DFT results

| compound | space group | case | method | result |
|---|---|---|---|---|
| La2ScTiO6 | P21/c | - | r²SCAN+U | shortest Ti–O distance 2.04 Å; shortest Sc–O distance 2.09 Å; shortest La–O distance 2.40 Å |
| sodium triniobate | Ibam, No. 72 | - | r2SCAN | formation energy from the elements -2.83 eV per atom |
| PtSe4 | P21/c | holes | HSE06 + spin-orbit coupling | Seebeck coefficient at 900 K and a carrier concentration of 1e+18 cm⁻³ -12 uV/K; Seebeck coefficient at 900 K and a carrier concentration of 1e+19 cm⁻³ -10 uV/K; Seebeck coefficient at 900 K and a carrier concentration of 1e+20 cm⁻³ 13 uV/K; Seebeck coefficient at 900 K and a carrier concentration of 1e+21 cm⁻³ 74 uV/K |
| Sr7Y6SF30 | R-3, No. 148 | - | r2SCAN | rms displacement of Sr along c at 298 K 0.131 Å; square root of the mean-square displacement (MSD) of Sr along an axis normal to c at 298 K 0.090 Å; rms displacement of Y along c at 298 K 0.071 Å; square root of the mean-square displacement (MSD) of Y along an axis normal to c at 298 K 0.069 Å; rms displacement of S along c at 298 K 0.093 Å; square root of the mean-square displacement (MSD) of S along an axis normal to c at 298 K 0.085 Å |